First-principles data

Q: What does rigid-ion Morse (force field) give for thortveitite-type Sc2Ge2O7 [C2/m] (+3% biaxial strain in the (100) plane)?
A: The cell volume per atom is 13.0 Å³ per atom.

Q: What does GFN1-xTB (tight binding) give for Bi3SbSe2Te4 [R3m] (-1.5% uniaxial strain along [1-100])?
A: The cell volume per atom is 28.5 Å³ per atom.